According to DFT-r2SCAN, the yttrium ruthenium silicide YRuSi2 (space group P21/m) has a σ_abs/V for a small spherical nanoparticle in water at λ = 400–700 nm of 13 μm²/μm³ and a σ_abs/V for a small spherical nanoparticle in water at λ = 700–1350 nm of 7.5 μm²/μm³.